With DFT-r2SCAN, we obtain for an O atom (bonded to 2 In and 1 Ga; 3.40 Å from the defect) at an O vacancy holding one H (charge +1; as H on metal; the missing O was bonded to 3 In and 1 Zn; nearest metals Zn at 1.8 Å, In at 2.1 Å, In at 2.4 Å, In at 2.5 Å and Ga at 3.6 Å) in a-InGaZnO4 (remark: not checked against measurements; a learned potential made the glass; without the cell's charged background, about 0.2 eV higher per unit of positive charge; with the core hole its sign may differ) an initial-state O 1s binding-energy shift (relative to its element's mean in the defect-free film) of 0.01 eV and an initial-state O 1s binding-energy shift (relative to the same atom without the defect) of 0.17 eV.